Calculated properties

With PBEsol on HSE06 geometries, we obtain for the complex formed by phosphorus replacing silicon and a vacant silicon site in β-SiC (3C polytype, charge 0, spin 3/2, about Cs symmetry, nucleus: C with 1 P at 1.75 Å and 2 Si at 1.86 Å, 3.4 Å from the atom with the most spin) a carbon-13 contact hyperfine coupling of 38.1 MHz, a ¹³C anisotropic hyperfine parameter b (A∥ = a + 2b) of 11.6 MHz and a net spin within the atom's Voronoi cell of 0.399 electrons.